Within r2SCAN meta-GGA, the (210) surface of VCoGe (Pnma) (ending in Ge over V) is found to have an outer atoms move out from slab middle (Ge) of 0.12 Å.
Within r2SCAN meta-GGA, the (101) Al4CoLa surface (Pmma) (terminated by a half-occupied layer of Al, with La beneath) is found to have an outer atoms move out from slab middle (Al) of -0.09 Å.
the (010) Ti3O3N2 surface (Cmcm) (terminated by 2 O, with 2 Ti beneath) was studied in r2SCAN meta-GGA, where its outer atoms move out from slab middle (O) equals -0.01 Å.
The (100) surface of GdCu (Pm-3m) (ending in half a plane of Cu over Gd) was studied in r2SCAN meta-GGA, where its outer atoms move out from slab middle (Cu) equals -0.27 Å.